First-principles data

When TaAu3 [I4/mmm] is calculated with r²SCAN, the mean atomic volume is 17.2 Å³ per atom.
When TiNb2C3 [C2/m] is calculated with GGA-PBEsol, the mean atomic volume is 10.7 Å³ per atom.
When Sr2Rh12Sn7 [P-6] is calculated with GGA-PBEsol, the mean atomic volume is 18.2 Å³ per atom.
We ran r²SCAN on Ge3Sb4O12 [I-43d] and found that its mean atomic volume is 15.5 Å³ per atom.